DFT results

tetragonal Ti<sub>2</sub>TaRu<sub>5</sub>B<sub>2</sub> (P4/mbm, #127) was studied in r²SCAN, where its nearest neighbours (Ru–B) equals 2.18 Å, its nearest neighbours (Ta–Ru) equals 2.61 Å and its nearest neighbours (Ti–B) equals 2.66 Å.
triclinic C<sub>17</sub>H<sub>16</sub>OS (P-1, #2) was studied in r²SCAN+rVV10, where its nearest neighbours (C–H) equals 1.08 Å, its nearest neighbours (C–O) equals 1.22 Å, its nearest neighbours (C–C) equals 1.39 Å and its nearest neighbours (C–S) equals 1.82 Å.
Within r²SCAN, tetragonal Ta<sub>2</sub>Ni<sub>9</sub>Ga (P4/mmm, #123) is found to have a nearest neighbours (Ta–Ni) of 2.51 Å, a nearest neighbours (Ni–Ga) of 2.52 Å and a nearest neighbours (Ni–Ni) of 2.52 Å.
Within r²SCAN+rVV10, orthorhombic Cs<sub>2</sub>Co<sub>2</sub>PtSe<sub>4</sub> (Fmmm, #69) is found to have a nearest neighbours (Co–Se) of 2.37 Å, a nearest neighbours (Pt–Se) of 2.47 Å and a nearest neighbours (Cs–Se) of 3.59 Å.